Computed values

Fe7Sn (I4/mmm), -1% uniaxial strain along [001]
functional: GGA-PBEsol
E_strained − E_unstrained: 0.520 meV per atom
tension-positive uniaxial stress: -0.908 GPa

Mg2Ta2O7 (Fd-3m)
functional: GGA-PBEsol
remark: without LO-TO splitting
highest phonon wavenumber at q = 0 (without LO–TO splitting): 944 cm⁻¹

Si2H2Cl4 (P21/c), at 4 GPa
functional: r2SCAN+rVV10
lattice parameter along the a axis: 6.687 angstrom
cell parameter along the b axis: 5.886 angstrom
cell parameter along the c axis: 7.657 angstrom
ρ: 2.292 g cm⁻³
mean NN distance: 1.752 angstrom
minimum first-shell distance around Cl: 2.038 angstrom

NdGeSi (Cmcm)
functional: v2-sregTM
density of states N(E) averaged over approximately EF ± 0.2 eV: 0.710 states/eV per atom
spin polarization near EF: -2.78 %
max. atomic spin moment ms: 2.862 Bohr magnetons

Ir2PtGa3 (P4/mmm)
functional: HSE
theoretical band-gap energy: 0.0 eV

HfNi6Ge6 (P6/mmm), +1.5% biaxial strain in the (0001) plane, other dimensions held
functional: GGA-PBEsol
density of states N(E) averaged over approximately EF ± 0.4 eV: 0.590 states/eV per atom
E_strained − E_unstrained: 6.372 meV per atom
average of the two in-plane principal stresses (tension taken as positive): 5.169 GPa

C6H14Cl2N2O2Zn (P-1), at 6 GPa
functional: r2SCAN+D3(BJ)
remark: doubtful
hole effective mass (harmonic mean over directions): 4.110 m₀

Ag2CuPS4 (Fmm2)
functional: HSE
ρ: 4.460 g cm⁻³
mean NN distance: 2.221 angstrom